La3MoO6 (R-3) was studied in a search for hops corrected in HSE06 (with a learned potential, which alone relaxed some or all structures), where its HSE06 migration barrier of interstitial Cu along the lowest-energy path equals 1.129 eV. Within a search for hops corrected in HSE06 (with a learned potential, which alone relaxed some or all structures), HfGe2O6 (C2/c) (remark: here with no correction for the supercell's size) is found to have a HSE06 migration barrier of interstitial Cu along the lowest-energy path of 0.547 eV. triclinic bismuth niobate was studied in HSE06 (on a learned potential's structures, which DFT didn't relax again where its forces were small, with any size correction from that potential's own relaxations, and in HSE06's lattice), where its HSE06 migration barrier of interstitial Cu along the lowest-energy path equals 0.449 eV. monoclinic Gd₂GeO₅ (P2₁/c) was studied in a search for hops corrected in HSE06 (with a learned potential, which alone relaxed some or all structures), where its HSE06 migration barrier of interstitial Cu along the lowest-energy path equals 0.598 eV. Within HSE06 (on a learned potential's structures, which DFT didn't relax again where its forces were small, with any size correction from that potential's own relaxations, and in HSE06's lattice), orthorhombic Y₂VO₅ (Pnma) (ion: Cu, by: interstitial, directions: 1) is found to have a HSE06 migration barrier of interstitial Cu along the lowest-energy path of 0.098 eV. Within a search for hops corrected in HSE06 (with a learned potential, which alone relaxed some or all structures), tetragonal nickel tantalate (P4₂/mnm) is found to have a HSE06 migration barrier of interstitial Cu along the lowest-energy path of 0.552 eV. Within a search for hops corrected in HSE06 (with a learned potential, which alone relaxed some or all structures), Gd3Ga5O12 (Ia-3d) (ion: Cu, by: interstitial, directions: 1) is found to have a HSE06 migration barrier of interstitial Cu along the lowest-energy path of 0.221 eV. Within HSE06 (on a learned potential's structures, which DFT didn't relax again where its forces were small, with any size correction from that potential's own relaxations, and in HSE06's lattice), NiAsO3 (P1) (remark: here with no correction for the supercell's size) is found to have a HSE06 migration barrier of interstitial Cu along the lowest-energy path of 0.984 eV. tetragonal Ba₃Hf₂O₇ (I4/mmm) (ion: Cu, by: interstitial, directions: 1) was studied in a search for hops corrected in HSE06 (with a learned potential, which alone relaxed some or all structures) (remark: here with no correction for the supercell's size), where its HSE06 migration barrier of interstitial Cu along the lowest-energy path equals 0.444 eV. SnNb2O6 (C2/c) was studied in HSE06 (on a learned potential's structures, which DFT didn't relax again where its forces were small, with any size correction from that potential's own relaxations, and in HSE06's lattice), where its HSE06 migration barrier of interstitial Cu along the lowest-energy path equals 0.376 eV. monoclinic ZrVO₄ (P2/c) (ion: Cu, by: interstitial, directions: 1) was studied in a search for hops corrected in HSE06 (with a learned potential, which alone relaxed some or all structures), where its HSE06 migration barrier of interstitial Cu along the lowest-energy path equals 0.599 eV. Within HSE06 (on a learned potential's structures, which DFT didn't relax again where its forces were small, with any size correction from that potential's own relaxations, and in HSE06's lattice), rhombohedral Ga₃VO₇ (R3m) is found to have a HSE06 migration barrier of interstitial Cu along the lowest-energy path of 0.283 eV. tetragonal Mg₄VO₅ (I4/m) was studied in HSE06 (on a learned potential's structures, which DFT didn't relax again where its forces were small, with any size correction from that potential's own relaxations, and in HSE06's lattice), where its HSE06 migration barrier of interstitial Cu along the lowest-energy path equals 0.26 eV. rhombohedral Gd₃YO₆ (R3̄) was studied in HSE06 (on a learned potential's structures, which DFT didn't relax again where its forces were small, with any size correction from that potential's own relaxations, and in HSE06's lattice), where its HSE06 migration barrier of interstitial Cu along the lowest-energy path equals 0.907 eV. Within a search for hops corrected in HSE06 (with a learned potential, which alone relaxed some or all structures), tetragonal Sr₂ZnN₂ (I4/mmm) is found to have a HSE06 migration barrier of interstitial Cu along the lowest-energy path of 1.265 eV. Within a search for hops corrected in HSE06 (with a learned potential, which alone relaxed some or all structures), Ba3Ta2O8 (R-3m) is found to have a HSE06 migration barrier of interstitial Cu along the lowest-energy path of 0.391 eV.